Computed values

HSE06 predicts that Ti2S [P63/mmc] (on the lattice of Hf2S) has a D(E) averaged from about 0.2 eV below to about 0.2 eV above E_F of 0.580 states/eV per atom.